First-principles data

Calculations on the transition state of the gas-phase ligand exchange MoOF4 + SiH3N(CH3)2 → MoO(N(CH3)2)F3 + SiH3F (on the S = 0 spin surface) with ωB97X-V yield a distance between the Si and F atoms of the bond being made of 1.79 angstrom and a Mayer bond order of the incipient Si···F bond of 0.64.
With B3LYP-D4/C-PCM, we obtain for the second transition state in the aqueous cleavage of the Si-F bond of Si(OH)3-F by water (helped by F⁻) (3 further explicit waters, etchant at 1 mol/L, associative path; at this point: H transfer) (remark: the vibrations don't confirm a saddle) a Si(central)–F(leaving) bond length of 1.720 angstrom and an imaginary frequency magnitude of 27 cm^-1.
With ωB97X-D3(BJ), we obtain for gaseous SiF2(NiPr2)⁺ (singlet, cation of: (diisopropylamido)difluorosilicon) a central atom–ligand distance d(Si–F) of 1.556 angstrom, a Si–N interatomic distance of 1.636 angstrom, a bond angle ∠(F–Si–F) of 108 degrees and a θ(F–Si–N) of 126 degrees.
With ωB97X-D3(BJ), we obtain for the reactant complex of the gas-phase protolysis SiF4 + N2H4 → SiF3NHNH2 + HF (singlet) a r_Si–F (bond cleaved in the reaction) of 1.61 angstrom, a Mayer bond order of the Si–F bond broken in the reaction of 1.05, a r_H–N (bond cleaved in the reaction) of 1.02 angstrom, a Mayer bond order of the H–N bond broken in the reaction of 0.98, a distance between the Si and N atoms that become bonded in the reaction of 2.04 angstrom and a Mayer bond order for the silicon–nitrogen bond established in the course of the reaction of 0.70.
With B3LYP-D4/C-PCM, we obtain for the second transition state in the aqueous cleavage of the Si-F bond of Si(OSiH3)2(OH)-F (a cluster model of fluorinated SiO2) by water (helped by HF) (3 further explicit waters, etchant at 1 mol/L, associative path; at this point: H transfer) a Si(central)–F(leaving) bond length of 1.731 angstrom and an imaginary frequency magnitude of 530 cm^-1.
With ωB97X-D3(BJ), we obtain for gaseous SiF3(NCO)⁺ (doublet, cation of: trifluoro(isocyanato)silane) a central atom–ligand distance d(Si–F) of 1.543 angstrom, a Si–N interatomic distance of 1.823 angstrom, a smallest ∠(F–Si–F) of 114 degrees, a largest F–Si–F bond angle of 116 degrees, a smallest angle between Si–F and Si–N bonds at the same Si atom of 100 degrees and a maximum F–Si–N valence angle of 104 degrees.
Calculations on the SiF4 + HI → SiF3I + HF TS (protolysis, gas phase) (on the S = 0 spin surface) with ωB97X-D3(BJ) yield a breaking silicon–fluorine bond distance of 1.82 angstrom, a Mayer bond index of the breaking Si···F bond of 0.67, a breaking hydrogen–iodine bond distance of 1.92 angstrom, a Mayer bond index of the breaking H···I bond of 0.47, a distance between the Si and I atoms of the bond being made of 2.71 angstrom and a Mayer bond order of the incipient Si···I bond of 0.73.
With ωB97X-D3(BJ), we obtain for the vapor-phase ligand metathesis of MoOF4 with Si2H6 giving MoH(O)F3 and SiH3SiH2F a length of the new silicon–fluorine bond in the second reaction product of 1.61 angstrom, a Mayer bond order of the second product's new silicon–fluorine bond of 1.06 and a Hirshfeld charge of the reaction-site Si atom in the second product of 0.33 e.
With B3LYP-D4/C-PCM, we obtain for the second transition state in the aqueous cleavage of the Si-F bond of Si(OH)F2-F by OH⁻ (3 further explicit waters, etchant at 1 mol/L, associative path; at this point: Si-F breaks) a Si(central)–F(leaving) bond length of 2.474 angstrom and an imaginary frequency magnitude of 125 cm^-1.
With ωB97X-D3(BJ), we obtain for the transition state of the gas-phase silylation AlF3 + Si2H6 → Al(SiH3)F2 + SiH3F (singlet path) a distance between the Si and F atoms of the bond being made of 1.84 angstrom and a Mayer bond order of the incipient Si···F bond of 0.54.
With ωB97X-D3(BJ), we obtain for gaseous SiF2(OiPr)⁺ (singlet, cation of: difluoro(isopropoxo)silicon) a central atom–ligand distance d(Si–F) of 1.539 angstrom, a Si–O interatomic distance of 1.533 angstrom, a bond angle ∠(F–Si–F) of 114 degrees, a smallest angle between Si–F and Si–O bonds at the same Si atom of 120 degrees and a maximum F–Si–O valence angle of 126 degrees.
Calculations on the vapor-phase ligand metathesis of SiF4 with Al(CH3)2Cl giving SiClF3 and Al(CH3)2F with ωB97X-D3(BJ) yield a d(Si-F) for the reacting bond of reactant 1 of 1.57 angstrom, a MBO of the reacting Si–F bond in reactant 1 of 1.20, a Hirshfeld charge of Si in the first reactant of 0.69 e, a length of the reacting Al–Cl bond in the second reactant of 2.11 angstrom, a Mayer bond order in reactant 2 of the Al–Cl bond involved in the reaction of 1.14 and a Hirshfeld atomic charge q(Al) in the second reactant of 0.58 e.